Compound	Space group	Case	Method	Remark	Defect formation enthalpy ΔH_f [eV]
Ba3Cu3Si2	R-3m	neutral Ba-on-Cu antisite, 32-atom cell, from the pure elements	r2SCAN	-	2.25
AsB7P4Sb2	Cm	neutral P vacancy (V_P) (site 2 of 4), relative to the pure elements, supercell of 28 atoms	PBEsol	doubtful: the cell, or its vacuum, may be too small for this result	5.82
Ag3C6CdN6Rb	P312	neutral N vacancy (V_N), relative to the pure elements, supercell of 34 atoms	PET-OMat-S+D3(BJ) (machine-learned potential)	-	5.59
AlMn2Mo	Fm-3m	neutral Mn-on-Mo antisite (Mn_Mo), relative to the pure elements, supercell of 32 atoms	PET-OMat-S (machine-learned potential)	-	0.19
CaNiSi3	I4mm	neutral Ni vacancy (V_Ni), relative to the pure elements, supercell of 25 atoms	LDA	doubtful: it includes the strain energy of another functional's geometry	2.57
MgCu6Si2	P4/mmm	neutral Mg interstitial, 36-atom cell, from the pure elements	rMS-RPBEl	doubtful: it includes the strain energy of another functional's geometry	0.48
GeO2Sn	P4/nmm	neutral H interstitial defect (H_i), relative to the pure elements, supercell of 32 atoms	HSE06	doubtful: it includes the strain energy of another functional's geometry	1.24
S5Se3Sn3Zr	P3m1	neutral S vacancy (V_S) (site 4 of 5), relative to the pure elements, supercell of 36 atoms	PET-MAD-S 1.6 (machine-learned potential)	doubtful: it includes the strain energy of another functional's geometry	1.54
Ba2IrRh3Sn4	P-4m2	neutral Rh vacancy (V_Rh) (4-fold site), relative to the pure elements, supercell of 30 atoms	PBEsol	-	0.81
Co2Fe3	I4/mmm	neutral Co-on-Fe antisite (Co_Fe) (next to 8 Co), Fe-rich case, periodic cell with 25 atoms	PBEsol	-	0.36
TiTa2NbC4	P4/mmm	neutral Ta-on-Nb antisite, 32-atom cell, from the pure elements	TPSS	doubtful: it includes the strain energy of another functional's geometry	-0.28
Cd3Mg5S8	P-4	neutral Mg-on-Cd antisite (Mg_Cd) (site 2 of 2), relative to the pure elements, supercell of 32 atoms	r2SCAN	-	-1.69